{"compound": "RbCa2Cl5", "space_group": "No. 71", "method": "DFT-PBEsol", "bulk modulus B [GPa]": 28}
{"compound": "MnNiSe2S2", "space_group": "Cm", "method": "rev-vdW-DF2", "mass density [g/cm3]": 5.319, "mean NN distance [Å]": 2.328, "a-axis lattice constant [Å]": 11.80, "b-axis lattice constant [Å]": 3.432, "length of lattice vector c [Å]": 5.987, "lattice angle β of the conventional cell [degrees]": 120.2}
{"compound": "CdZn2S2Se(11-20) slab", "space_group": "No. 160", "system": "t_film = 3.9 Å", "method": "GW (G₀W₀@PBEsol)", "calculated Eg [eV]": 4.73}
{"compound": "GdPt2Ge2", "space_group": "P4/nmm", "system": "(100) surface, 4.3 Å film", "method": "DFT (r2SCAN)", "remark": "doubtful", "density of states within about 0.2 eV of the Fermi energy [states/eV per atom]": 0.385}
{"compound": "Ag2GaAl6", "space_group": "C2/m", "system": "(100) surface, 16.9 Å film", "method": "PET-MAD-S 1.6 (machine-learned potential)", "remark": "doubtful", "specific surface energy [J m-2]": 1.11}
{"compound": "Y3CBi(10-10) slab", "space_group": "No. 194", "system": "t_film = 17.5 Å", "method": "r2SCAN+SOC", "specific surface energy [J m-2]": 0.53}
{"compound": "Cd2Hg3STe4", "space_group": "Cm", "system": "(010) surface, 4.5 Å film", "method": "DFT-PBEsol", "electron affinity (EA) [eV]": 3.69}
{"compound": "PtS2Cl2", "space_group": "No. 12", "system": "atomically thin sheet, layer count 4", "method": "r2SCAN+D3(BJ)", "ionization energy [eV]": 7.10}
{"compound": "MgYPt2Si2(11-20) slab", "space_group": "No. 164", "system": "t_film = 10.5 Å", "method": "r2SCAN+SOC", "density of states within about 0.2 eV of the Fermi energy [states/eV per atom]": 0.507}
{"compound": "potassium trifluoromanganate (KMnF3)", "system": "(100) surface slab, t ≈ 9 Å, outermost F atoms replaced with Cl", "method": "DFT (r2SCAN)", "ionization energy [eV]": 5.87}
{"compound": "Mg4Rh2AuCu", "space_group": "No. 166", "system": "Sn dopant on a Mg site (SnMg) (14-fold site), 1 out of 16", "method": "GAM", "density of states within about 0.4 eV of the Fermi energy [states/eV per atom]": 0.419}
{"compound": "YbOs2", "space_group": "No. 194", "system": "Y dopant on an Yb site (YYb), 1 out of 12", "method": "DFT (r2SCAN)", "substitution energy E_sub [eV]": -0.38}
{"compound": "La3AuAg3", "space_group": "No. 44", "method": "hybrid DFT (HSE06)", "calculated Eg [eV]": 0.00}
{"compound": "2H Cu3Al martensite", "system": "Au dopant on a Cu site (AuCu) (site 2 of 2), 1 out of 24", "method": "DFT (r2SCAN)", "a-axis lattice constant [Å]": 4.213, "b-axis lattice constant [Å]": 5.189, "length of lattice vector c [Å]": 4.487, "mean dopant-site bond length (CN = 12) [Å]": 2.646, "change in average atomic volume [%]": 1.772}
{"compound": "Ca2CdAsSb(100) slab", "space_group": "No. 36", "system": "t_film = 4.4 Å", "method": "DFT-PBEsol", "specific surface energy [J m-2]": 0.74}
{"compound": "Pb2SnSe2Te", "space_group": "No. 164", "system": "neutral Pb vacancy (VPb), 24-atom simulation cell, with respect to the elemental phases", "method": "MS2", "remark": "doubtful: it includes the strain energy of another functional's geometry", "formation energy E_f [eV]": 1.22}
{"compound": "Be2HgZnS4(010) slab", "space_group": "No. 8", "system": "t_film = 9.2 Å", "method": "MACE-MPA-0 (machine-learned potential)", "specific surface energy [J m-2]": 0.19}
{"compound": "TlCuMnSe2", "space_group": "No. 119", "system": "neutral Se vacancy (VSe), 25-atom simulation cell, with respect to the elemental phases", "method": "r2SCAN+rVV10", "remark": "not the ground state; doubtful: it includes the strain energy of another functional's geometry", "formation energy E_f [eV]": 3.29}
{"compound": "Ti2MnF9", "space_group": "No. 164", "method": "DFT-PBEsol", "heat of formation [eV atom⁻¹]": -3.12}
{"compound": "Hf4SiC2", "space_group": "No. 11", "system": "Ge dopant on a C site (GeC), 1 out of 8", "method": "DFT-PBEsol", "substitution energy E_sub [eV]": 2.31}
{"compound": "Ti2InN(11-20) slab", "space_group": "No. 160", "system": "t_film = 4.6 Å", "method": "r2SCAN+SOC", "work function Φ [eV]": 3.74}
{"compound": "NaBaScSi2O7", "space_group": "No. 11", "system": "N dopant on an O site (NO) (site 1 of 5), 1 out of 14", "method": "DFT-PBEsol", "substitution energy E_sub [eV]": 5.04}
{"compound": "Ag2CrO2", "space_group": "P-3m1", "system": "(10-10) surface, 7.6 Å film", "method": "DFT (r2SCAN)", "density of states within about 0.2 eV of the Fermi energy [states/eV per atom]": 0.309, "spin polarization P close to the Fermi level [%]": 69.51, "maximum spin magnetic moment on a single atom [Bohr magnetons]": 2.546}
{"compound": "NbSe2Cl2", "space_group": "No. 2", "system": "atomically thin sheet, layer count 2", "method": "HSE12s", "electron affinity (EA) [eV]": 3.87}